DFT results

According to r2SCAN + SOC, Cl6 Cs2 Ga1 La1 (space group No. 225) has a valence spin splitting of 0.00 meV, a valence spin splitting coefficient α of 0.00 eV Å, a conduction spin splitting of 0.00 meV and a conduction spin splitting coefficient α of 0.00 eV Å.

According to r2SCAN + SOC, marcasite-type RuSb2 (space group Pnnm) has a valence spin splitting of 0.00 meV, a valence spin splitting coefficient α of 0.00 eV Å, a conduction spin splitting of 0.00 meV and a conduction spin splitting coefficient α of 0.00 eV Å.

At the r2SCAN + SOC level, F1 Se2 (space group No. 1) shows a valence spin splitting of 0.00 meV, a conduction spin splitting of 5 meV and a conduction spin splitting coefficient α of 0.07 eV Å.

At the r2SCAN + SOC level, Cs1 K1 O5 Rb2 Sb2 (space group No. 8) shows a valence spin splitting of 0.00 meV and a conduction spin splitting of 0.00 meV.

According to r2SCAN + SOC, C16H13BrN2O2 (space group No. 2) has a valence spin splitting of 0.00 meV, a valence spin splitting coefficient α of 0.00 eV Å, a conduction spin splitting of 0.00 meV and a conduction spin splitting coefficient α of 0.00 eV Å.

At the r2SCAN + SOC level, F3 K1 Sr1 (space group No. 62) shows a valence spin splitting of 0.00 meV, a valence spin splitting coefficient α of 0.00 eV Å, a conduction spin splitting of 0.00 meV and a conduction spin splitting coefficient α of 0.00 eV Å.

At the r2SCAN + SOC level, Mo3 Se4 Te2 (space group No. 187) shows a valence spin splitting of 200 meV and a conduction spin splitting of 18 meV.

At the r2SCAN + SOC level, Cl9 Fr3 P2 (space group No. 164) shows a valence spin splitting of 0.00 meV, a valence spin splitting coefficient α of 0.00 eV Å, a conduction spin splitting of 0.00 meV and a conduction spin splitting coefficient α of 0.00 eV Å.

According to r2SCAN + SOC, Ca1 O8 Zn7 (space group No. 156) has a valence spin splitting of 0.00 meV and a conduction spin splitting of 0.00 meV.

According to r2SCAN + SOC, Cd1 F6 Pb1 Rb2 (space group No. 225) has a valence spin splitting of 0.00 meV, a valence spin splitting coefficient α of 0.00 eV Å, a conduction spin splitting of 0.00 meV and a conduction spin splitting coefficient α of 0.00 eV Å.

According to r2SCAN + SOC, Cu1 Lu1 O2 (space group No. 166) has a valence spin splitting of 0.00 meV, a valence spin splitting coefficient α of 0.00 eV Å, a conduction spin splitting of 0.00 meV and a conduction spin splitting coefficient α of 0.00 eV Å.

According to r2SCAN + SOC, Ag1 Br1 Ca1 Se1 (space group No. 166) has a valence spin splitting of 0.00 meV, a valence spin splitting coefficient α of 0.00 eV Å, a conduction spin splitting of 0.00 meV and a conduction spin splitting coefficient α of 0.00 eV Å.

At the r2SCAN + SOC level, K3 P11 (space group No. 60) shows a valence spin splitting of 0.00 meV, a valence spin splitting coefficient α of 0.00 eV Å, a conduction spin splitting of 0.00 meV and a conduction spin splitting coefficient α of 0.00 eV Å.

According to r2SCAN + SOC, Al2 S5 Se1 Zn3 (space group No. 146) has a valence spin splitting of 41 meV, a conduction spin splitting of 0.00 meV and a conduction spin splitting coefficient α of 0.10 eV Å.

According to r2SCAN + SOC, Ca1 Cu1 Sc1 Se3 (space group No. 63) has a valence spin splitting of 0.00 meV, a valence spin splitting coefficient α of 0.00 eV Å, a conduction spin splitting of 0.00 meV and a conduction spin splitting coefficient α of 0.00 eV Å.

According to r2SCAN + SOC, Cd1 Cs3 F9 Hg2 (space group No. 164) has a valence spin splitting of 0.00 meV, a valence spin splitting coefficient α of 0.00 eV Å, a conduction spin splitting of 0.00 meV and a conduction spin splitting coefficient α of 0.00 eV Å.

At the r2SCAN + SOC level, Cl8 Ga1 Pa1 Tl2 (space group No. 10) shows a valence spin splitting of 0.00 meV, a valence spin splitting coefficient α of 0.00 eV Å, a conduction spin splitting of 0.00 meV and a conduction spin splitting coefficient α of 0.00 eV Å.

At the r2SCAN + SOC level, As2 In1 K1 Mg1 (space group No. 12) shows a valence spin splitting of 0.00 meV, a valence spin splitting coefficient α of 0.00 eV Å, a conduction spin splitting of 0.00 meV and a conduction spin splitting coefficient α of 0.00 eV Å.

According to r2SCAN + SOC, GaSe2 (space group P1) has a valence spin splitting of 13 meV, a valence spin splitting coefficient α of 0.16 eV Å and a conduction spin splitting of 32 meV.

According to r2SCAN + SOC, SrCaLaBiO6 (space group Pc) has a valence spin splitting of 5 meV and a conduction spin splitting of 0.00 meV.

According to r2SCAN + SOC, As2 Fr1 Na5 (space group No. 71) has a valence spin splitting of 0.00 meV, a valence spin splitting coefficient α of 0.00 eV Å, a conduction spin splitting of 0.00 meV and a conduction spin splitting coefficient α of 0.00 eV Å.

According to r2SCAN + SOC, LiInMo2O8 (space group C2/c) has a valence spin splitting of 0.00 meV, a valence spin splitting coefficient α of 0.00 eV Å, a conduction spin splitting of 0.00 meV and a conduction spin splitting coefficient α of 0.00 eV Å.

According to r2SCAN + SOC, CaS2O3·6H2O (space group No. 2) has a valence spin splitting of 0.00 meV, a valence spin splitting coefficient α of 0.00 eV Å, a conduction spin splitting of 0.00 meV and a conduction spin splitting coefficient α of 0.00 eV Å.

According to r2SCAN + SOC, Ba4 Se3 Te1 (space group No. 47) has a valence spin splitting of 0.00 meV, a valence spin splitting coefficient α of 0.00 eV Å, a conduction spin splitting of 0.00 meV and a conduction spin splitting coefficient α of 0.00 eV Å.